DFT results

* Fr2Cs3RbH6 in Cm: PBEsol enthalpy of formation -0.17 eV/atom